DFT results

When KY2Pt6 (P-3m1) is calculated with r2SCAN, the mean atomic volume is 19.1 A^3/atom. When Pt5Au (Pmmn) is calculated with r2SCAN, the mean atomic volume is 15.7 A^3/atom.